Computed values

Crystal; Space group; Theory; Result; measured
BiMgO(BO₃); Pnma, no. 62; r²SCAN+rVV10; "ρ 5.99 g/cm³; energy relative to the most stable decomposition products 81 meV atom⁻¹; E_coh 5.41 eV per atom"; -
CaHg₂; P6/mmm, no. 191; r²SCAN; "ρ 9.69 g/cm³; energy relative to the most stable decomposition products -34 meV atom⁻¹; E_coh 1.53 eV per atom; N(EF) 0.43 per eV per atom"; -
K₄AgCl₅; I4, no. 79; r²SCAN+rVV10; "ρ 2.61 g/cm³; E_coh 3.28 eV per atom"; -
Lu₂Se₂ClF; Cmcm, no. 63; r²SCAN+D4; "ρ 6.48 g/cm³; energy relative to the most stable decomposition products 19 meV atom⁻¹"; -
CsRu₂As₂; I4/mmm, no. 139; r²SCAN; "ρ 6.61 g/cm³; energy relative to the most stable decomposition products -77 meV atom⁻¹; E_coh 4.30 eV per atom; N(EF) 0.56 per eV per atom"; -
Mg₂Zn₂Mo₅N₉; P3m1, no. 156; r²SCAN; "ρ 7.42 g/cm³; energy relative to the most stable decomposition products 34 meV atom⁻¹; E_coh 5.01 eV per atom; N(EF) 0.12 per eV per atom"; -
CuScSe₂; P3m1, no. 156; PBEsol; ρ 5.47 g/cm³; CuScSe2 (trigonal, P-3): density = 5.39 g/cm³ (X-ray)
CaLuC₄; I4₁/amd, no. 141; r²SCAN; "ρ 5.24 g/cm³; E_coh 6.36 eV per atom; N(EF) 0.12 per eV per atom"; -
MgGa₃Ge; P4/nmm, no. 129; r²SCAN; "ρ 5.39 g/cm³; energy relative to the most stable decomposition products 159 meV atom⁻¹; E_coh 2.77 eV per atom; N(EF) 0.35 per eV per atom"; -
TaNiPt; I4mm; r²SCAN; "ρ 16.48 g/cm³; energy relative to the most stable decomposition products 1 meV atom⁻¹; E_coh 6.68 eV per atom; N(EF) 0.41 per eV per atom"; -
NbVO₂Br₄; C2, no. 5; r²SCAN+rVV10; "ρ 4.59 g/cm³; energy relative to the most stable decomposition products 94 meV atom⁻¹; E_coh 4.59 eV per atom"; -
ZrBe₂H₂; P3̄m1, no. 164; r²SCAN; "ρ 4.40 g/cm³; energy relative to the most stable decomposition products 96 meV atom⁻¹; E_coh 3.91 eV per atom; N(EF) 0.03 per eV per atom"; -
Mn₃GeH; Pm3̄m, no. 221; r²SCAN; "ρ 6.97 g/cm³; energy relative to the most stable decomposition products -13 meV atom⁻¹; E_coh 3.32 eV per atom; N(EF) 0.36 per eV per atom"; -
RhIrSi₂; P2₁/m, no. 11; r²SCAN; "ρ 10.52 g/cm³; energy relative to the most stable decomposition products -3 meV atom⁻¹; E_coh 6.27 eV per atom; N(EF) 0.28 per eV per atom"; -
LiCr₂WO₆; R3, no. 146; r²SCAN; "ρ 6.46 g/cm³; energy relative to the most stable decomposition products 87 meV atom⁻¹; E_coh 5.65 eV per atom"; -
PrPd₂Hg₄Tl₃; I4̄m2, no. 119; r²SCAN+rVV10; "ρ 12.29 g/cm³; energy relative to the most stable decomposition products 41 meV atom⁻¹; N(EF) 0.37 per eV per atom"; -
PbSiO4; I41/amd; r²SCAN; "ρ 7.13 g/cm³; energy relative to the most stable decomposition products 131 meV atom⁻¹; E_coh 5.00 eV per atom"; -
La₃BN₃F₃; P6₃/m, no. 176; r²SCAN; "ρ 5.83 g/cm³; energy relative to the most stable decomposition products 1 meV atom⁻¹; E_coh 6.29 eV per atom"; -
SrZn(CN2)2; Cmc21; r²SCAN; "ρ 3.39 g/cm³; E_coh 5.28 eV per atom"; -
BaSrNH; R-3m; r²SCAN+rVV10; "ρ 4.76 g/cm³; energy relative to the most stable decomposition products 3 meV atom⁻¹; E_coh 3.60 eV per atom"; -
TaNb₄Te₄; I4/m, no. 87; r²SCAN; "ρ 8.24 g/cm³; energy relative to the most stable decomposition products 24 meV atom⁻¹; E_coh 5.18 eV per atom; N(EF) 0.30 per eV per atom"; -
dolomite-type BaSn(BO₃)₂; -; r²SCAN+rVV10; "ρ 4.86 g/cm³; energy relative to the most stable decomposition products -5 meV atom⁻¹; E_coh 6.20 eV per atom"; -
KRh₂P₂; I4/mmm, no. 139; r²SCAN; "ρ 5.09 g/cm³; energy relative to the most stable decomposition products -99 meV atom⁻¹; E_coh 4.55 eV per atom; N(EF) 0.27 per eV per atom"; -
Cs₃CaF₅; Immm, no. 71; r²SCAN; "ρ 4.28 g/cm³; E_coh 4.28 eV per atom"; -
KNaNb2O6; R3; PBEsol; ρ 4.54 g/cm³; K0.5Na0.5NbO3 (alloy, monoclinic perovskite): density = 4.54 g/cm³ (ceramic, X-ray density, X-ray diffraction)
NaLiTl₂S₄; I4̄m2, no. 119; r²SCAN; "ρ 5.45 g/cm³; E_coh 2.99 eV per atom"; -
corderoite (Hg₃S₂Cl₂); -; r²SCAN+rVV10; "ρ 6.85 g/cm³; energy relative to the most stable decomposition products -62 meV atom⁻¹; E_coh 2.13 eV per atom"; density = 6.827 g/cm³ (corderoite, from X-ray cell)
TiNb₂Cd; Cmm2, no. 35; r²SCAN+rVV10; "ρ 7.93 g/cm³; E_coh 4.94 eV per atom; N(EF) 0.737 per eV per atom"; -
LaAl; Cmcm, no. 63; r²SCAN+rVV10; "ρ 5.25 g/cm³; energy relative to the most stable decomposition products -21 meV atom⁻¹; E_coh 4.45 eV per atom; N(EF) 0.35 per eV per atom"; density = 5.145 g/cm³ (X-ray density)
NiMn4S5; I4/m; r²SCAN+rVV10; "ρ 4.46 g/cm³; energy relative to the most stable decomposition products 28 meV atom⁻¹; E_coh 4.37 eV per atom"; -
KNO₃; Pmmn, no. 59; r²SCAN; "ρ 2.47 g/cm³; energy relative to the most stable decomposition products 10 meV atom⁻¹; E_coh 3.88 eV per atom"; KNO3 (Pnma): density = 2.1 g/cm³ (specific gravity), cohesive energy = 1804.1 kJ/mol (298 K)
K₂SiAs₂; Ibam, no. 72; r²SCAN+rVV10; "ρ 2.94 g/cm³; E_coh 3.14 eV per atom"; -